Simulation summary

We ran GFN1-xTB (tight binding) on Al4P2AsSb in No. 121 and found that its elastic constant C44 is 37.03 GPa, its Poisson's ratio (Hill average) is 0.314, its Vickers hardness (empirical estimate) is 4.481 GPa, its longitudinal speed of sound in a polycrystal is 5.640 km/s, its transverse speed of sound in a polycrystal is 2.940 km/s and its elastic Debye temperature is 348.7 K.
We ran HSE06 on IrBaSiO6 in No. 149 and found that its elastic constant C44 is 38.07 GPa, its largest spin moment on one atom is 1.360 μB, its Poisson's ratio (Hill average) is 0.311, its longitudinal speed of sound in a polycrystal is 5.529 km/s, its transverse speed of sound in a polycrystal is 2.893 km/s and its elastic Debye temperature is 402.3 K.
We ran PET-OMat-S (machine-learned potential) on MgGeTe2 in No. 166 and found that its elastic constant C44 is 29.39 GPa, its Poisson's ratio (Hill average) is 0.260, its longitudinal speed of sound in a polycrystal is 3.907 km/s, its transverse speed of sound in a polycrystal is 2.225 km/s and its elastic Debye temperature is 245.1 K.
When Pb3MgS2Se2 in No. 160 is calculated with MACE-MPA-0 (machine-learned potential), the elastic constant C44 is 33.86 GPa, the Poisson's ratio (Hill average) is 0.301, the longitudinal speed of sound in a polycrystal is 3.429 km/s, the transverse speed of sound in a polycrystal is 1.829 km/s and the elastic Debye temperature is 204.6 K.
We ran SevenNet-l3i5+D3(BJ) (machine-learned potential) on Sr2LiAsO in No. 123 and found that its elastic constant C44 is 35.69 GPa, its Poisson's ratio (Hill average) is 0.235, its longitudinal speed of sound in a polycrystal is 4.678 km/s, its transverse speed of sound in a polycrystal is 2.752 km/s and its elastic Debye temperature is 330.6 K.
We ran PBEsol on GaFeGe in No. 216 and found that its elastic constant C44 is 47.12 GPa, its Poisson's ratio (Hill average) is 0.364, its longitudinal speed of sound in a polycrystal is 5.093 km/s, its transverse speed of sound in a polycrystal is 2.352 km/s and its elastic Debye temperature is 322.9 K.
We ran PET-OMat-S (machine-learned potential) on ordered In0.75Ga0.25Sb in No. 166 and found that its elastic constant C44 is 26.95 GPa, its Poisson's ratio (Hill average) is 0.406, its longitudinal speed of sound in a polycrystal is 2.991 km/s, its transverse speed of sound in a polycrystal is 1.191 km/s and its elastic Debye temperature is 132.7 K.
When PdCuAsO in P4/nmm is calculated with MACE-MPA-0 (machine-learned potential), the elastic constant C44 is 4.62 GPa, the Poisson's ratio (Hill average) is 0.380, the longitudinal speed of sound in a polycrystal is 3.378 km/s, the transverse speed of sound in a polycrystal is 1.489 km/s and the elastic Debye temperature is 194.1 K.
When BiFrCl6 in No. 148 is calculated with PET-MAD-S 1.6 (machine-learned potential), the elastic constant C44 is 2.42 GPa, the Poisson's ratio (Hill average) is 0.321, the longitudinal speed of sound in a polycrystal is 2.259 km/s, the transverse speed of sound in a polycrystal is 1.159 km/s and the elastic Debye temperature is 122.4 K.
When Rh3Sc3Ge2Si in No. 189 is calculated with MACE-MPA-0 (machine-learned potential), the elastic constant C44 is 86.98 GPa, the Poisson's ratio (Hill average) is 0.293, the longitudinal speed of sound in a polycrystal is 5.821 km/s, the transverse speed of sound in a polycrystal is 3.148 km/s and the elastic Debye temperature is 412.2 K.
When Zn3CdSe3Te in No. 156 is calculated with Stillinger-Weber (force field), the elastic constant C44 is 22.62 GPa, the Poisson's ratio (Hill average) is 0.315, the longitudinal speed of sound in a polycrystal is 4.354 km/s, the transverse speed of sound in a polycrystal is 2.265 km/s and the elastic Debye temperature is 257.3 K.
When TaTi2Al4 in I4/mmm is calculated with PET-MAD-S 1.6 (machine-learned potential), the elastic constant C44 is 75.46 GPa, the Poisson's ratio (Hill average) is 0.234, the longitudinal speed of sound in a polycrystal is 6.252 km/s, the transverse speed of sound in a polycrystal is 3.684 km/s and the elastic Debye temperature is 481.7 K.
We ran PET-OMat-S (machine-learned potential) on MoTi5N6 in P4/mmm and found that its elastic constant C44 is 93.74 GPa, its Poisson's ratio (Hill average) is 0.293, its longitudinal speed of sound in a polycrystal is 8.695 km/s, its transverse speed of sound in a polycrystal is 4.708 km/s and its elastic Debye temperature is 733.5 K.
We ran PET-OMat-S (machine-learned potential) on Sc2ZnAl3 in R-3m and found that its elastic constant C44 is 64.38 GPa, its Poisson's ratio (Hill average) is 0.190, its longitudinal speed of sound in a polycrystal is 6.832 km/s, its transverse speed of sound in a polycrystal is 4.228 km/s and its elastic Debye temperature is 531.4 K.
When In6As5Sb in P-4m2 is calculated with PBEsol, the elastic constant C44 is 32.81 GPa, the Poisson's ratio (Hill average) is 0.298, the Vickers hardness (empirical estimate) is 3.741 GPa, the longitudinal speed of sound in a polycrystal is 3.918 km/s, the transverse speed of sound in a polycrystal is 2.101 km/s and the elastic Debye temperature is 226.8 K.
When CuNbTi2 in No. 225 is calculated with HSE06, the elastic constant C44 is 61.77 GPa, the Poisson's ratio (Hill average) is 0.320, the longitudinal speed of sound in a polycrystal is 5.687 km/s, the transverse speed of sound in a polycrystal is 2.928 km/s and the elastic Debye temperature is 391.2 K.
When ordered SrS0.5Se0.5 in No. 166 is calculated with PET-OMAD-S (machine-learned potential), the elastic constant C44 is 38.20 GPa, the Poisson's ratio (Hill average) is 0.248, the longitudinal speed of sound in a polycrystal is 4.564 km/s, the transverse speed of sound in a polycrystal is 2.643 km/s and the elastic Debye temperature is 287.0 K.
When chalcopyrite MgSiSb2 is calculated with PET-OMAD-S (machine-learned potential), the elastic constant C44 is 24.57 GPa, the Poisson's ratio (Hill average) is 0.331, the longitudinal speed of sound in a polycrystal is 4.072 km/s, the transverse speed of sound in a polycrystal is 2.047 km/s and the elastic Debye temperature is 220.4 K.
We ran PET-OMAD-S (machine-learned potential) on TaMo2W in No. 123 and found that its elastic constant C44 is 78.74 GPa, its Poisson's ratio (Hill average) is 0.335, its longitudinal speed of sound in a polycrystal is 5.045 km/s, its transverse speed of sound in a polycrystal is 2.511 km/s and its elastic Debye temperature is 333.6 K.
We ran PET-MAD-S 1.6 (machine-learned potential) on Al2Ga3In2As7 in No. 160 and found that its elastic constant C44 is 30.24 GPa, its Poisson's ratio (Hill average) is 0.266, its Vickers hardness (empirical estimate) is 5.196 GPa, its longitudinal speed of sound in a polycrystal is 4.673 km/s, its transverse speed of sound in a polycrystal is 2.639 km/s and its elastic Debye temperature is 301.2 K.
When ordered Mg0.5Zn1.5Pd in No. 191 is calculated with PET-OMat-S (machine-learned potential), the elastic constant C44 is 34.22 GPa, the Poisson's ratio (Hill average) is 0.359, the longitudinal speed of sound in a polycrystal is 4.275 km/s, the transverse speed of sound in a polycrystal is 2.006 km/s and the elastic Debye temperature is 263.6 K.
We ran PET-MAD-S 1.6 (machine-learned potential) on CdLiCsF6 in No. 149 and found that its elastic constant C44 is 12.09 GPa, its Poisson's ratio (Hill average) is 0.312, its longitudinal speed of sound in a polycrystal is 3.195 km/s, its transverse speed of sound in a polycrystal is 1.669 km/s and its elastic Debye temperature is 211.2 K.
We ran PET-OMat-S (machine-learned potential) on Cu2AgI4 in No. 82 and found that its elastic constant C44 is 9.12 GPa, its Poisson's ratio (Hill average) is 0.326, its longitudinal speed of sound in a polycrystal is 2.173 km/s, its transverse speed of sound in a polycrystal is 1.105 km/s and its elastic Debye temperature is 114.8 K.
We ran LDA on CoAl2 in Fm-3m and found that its elastic constant C44 is 51.30 GPa, its Poisson's ratio (Hill average) is 0.316, its longitudinal speed of sound in a polycrystal is 6.880 km/s, its transverse speed of sound in a polycrystal is 3.570 km/s and its elastic Debye temperature is 489.9 K.